{"compound": "gaseous VCl2", "method": "ωB97M(2)//PBE0-D3(BJ)", "energy of the broken-symmetry doublet relative to the quartet [kJ/mol]": 80.6}
{"compound": "gaseous Mo(thd)3", "system": "thd: 2,2,6,6-tetramethyl-3,5-heptanedionato", "method": "ωB97M(2)//PBE0-D3(BJ)", "energy of the broken-symmetry doublet relative to the quartet [kJ/mol]": 71.9}
{"compound": "gaseous RuHF4", "method": "r²SCAN-D4//PBE0-D3(BJ)", "energy of the broken-symmetry doublet relative to the quartet [kJ/mol]": 52.8}
{"compound": "gaseous IrCl2", "method": "PBE0-D3(BJ)", "remark": "spin-orbit coupling is treated only roughly", "energy of the broken-symmetry doublet relative to the quartet [kJ/mol]": 50.5}
{"compound": "gaseous WOCl", "method": "ωB97M(2)//PBE0-D3(BJ)", "energy of the broken-symmetry doublet relative to the quartet [kJ/mol]": 51.5}
{"compound": "gaseous WI3", "method": "ωB97M-V//PBE0-D3(BJ)", "energy of the broken-symmetry doublet relative to the quartet [kJ/mol]": 58.3}
{"compound": "gaseous Co(nacnac)2", "system": "nacnac: N,N'-dimethyl-2,4-pentanediiminato", "method": "ωB97M(2)//PBE0-D3(BJ)", "energy of the broken-symmetry doublet relative to the quartet [kJ/mol]": 12.6}
{"compound": "gaseous TaI2", "method": "ωB97M(2)//PBE0-D3(BJ)", "remark": "a ground state's spin is unsure", "energy of the broken-symmetry doublet relative to the quartet [kJ/mol]": 23.4}